{"compound": "ZrSn2S3Se3", "space_group": "P3m1", "method": "r2SCAN+D3(BJ)", "V/N [Å³/atom]": 25}
{"compound": "Mg3ZnTe4", "space_group": "Pmm2", "method": "PBEsol", "maximum zone-centre vibrational frequency of the computational cell [cm⁻¹]": 275.8}
{"compound": "Hf2SiS6", "space_group": "P-31m", "method": "r2SCAN+rVV10", "electron effective mass m* [m₀]": 0.41}
{"compound": "Mg4Rh3Cu", "space_group": "R-3m", "method": "PBEsol", "V/N [Å³/atom]": 15}